non-crystalline Ti₃₆Si₂₄N₄₀, generated by melt quenching by LDA on PBEsol geometries (remark: not fully relaxed; a learned potential made the glass) => total DOS per atom at the Fermi energy 0.46 states/(eV atom)
hydroxylated α-Al₂O₃(0001) surface with 15.3 bridging OH groups per nm², band of the Al-O stretch of OH bonded to two Al (mixed with the bend of OH bonded to two Al; the lower in wavenumber of 2 such; one mode per cell) at the reacting site after the step O-H* + Hf(MeCp)2Me(OMe) → O-Hf(MeCp)2(OMe)* + CH4, cell area 1.4 nm² by rev-vdW-DF2 (remark: not checked against measurements; the product may have lower forms; less sure, as it couples to atoms that were held) => infrared intensity per cell for polarization perpendicular to the surface 8.4 km/mol
the reaction Mo(CH3)F5* → MoF5* + CH3* on Mo(111) by optB88-vdW//rev-vdW-DF2 (remark: this method puts whole depositions too far uphill) => energy change of the surface reaction, each species adsorbed on its own -0.88 eV
isolated W adatom at the B-type step (triangular microfacet) on Cu(111) by transition-state theory on PBEsol with r2SCAN+rVV10's prefactor (remark: the same calculation in r2SCAN+rVV10 missed its lab check on barriers; the adatom is metastable, as it's lower once it enters or rearranges the surface; functionals disagree on its spin) => hopping rate per path for step descent at 25 °C 0.0013 s⁻¹, hopping rate per path for step descent at 100 °C 1.4 s⁻¹, hopping rate per path for step descent at 250 °C 3900 s⁻¹, hopping rate per path for step descent at 400 °C 320000 s⁻¹
Ta(CH₃O)₄(NH₃) adsorbed on (101̄1)-oriented ε-TaN terminated by nitrogen atoms by rev-vdW-DF2 => net atoms-in-molecules (AIM) charge of the adsorbate -0.28 e, work function change upon adsorption at one adsorbate per 1.96 nm² -0.86 eV, largest harmonic frequency of the adsorbed species 3423 cm^-1
In-Ga-Zn oxide (amorphous, 3:2:1 metal atomic ratio), O vacancy (charge +1; the missing O was bonded to 3 In and 1 Ga; nearest metals In at 1.9 Å, In at 2.3 Å, In at 2.5 Å, Ga at 2.8 Å and In at 3.8 Å) by HSE (remark: not checked against measurements; a learned potential made the glass; it may ionize in a larger cell) => energy measured from the midpoint of the two neighbouring charge states' energies (never thermodynamically stable if positive) 1.01 eV
splitting of surface-bound SiH₂Cl₂ into adsorbed SiH₂Cl and one chlorine adatom on the silicon-terminated (101̄2) face of TaSi₂ precovered with 7.9 bromine atoms per square nanometer, surface cell area 1.53 nm² by rev-vdW-DF2 (remark: this method missed its lab check on clean surfaces' barriers; the layer has a lower arrangement that the search missed; the surface itself rearranges; the layer rearranges into a higher form than its reference, and a lower one may exist; may include a further rebuilding of the surface; only an estimate, as no saddle converged; it binds differently on the clean surface) => ΔE_TS relative to the clean surface (gas-phase reference for both) 2.62 eV
Ge-substituted Pca2₁ Hf₀.₂₅Zr₀.₇₅O₂, 3.12% of cation sites, stress-free, one Zr₂₄Hf₇GeO₆₄ SQS, most favourable unconstrained ferroelectric reversal path identified in a cell of 32 f.u. by r²SCAN (remark: not checked against measurements) => energy barrier to polarisation reversal, ΔE_b 23.4 meV per formula unit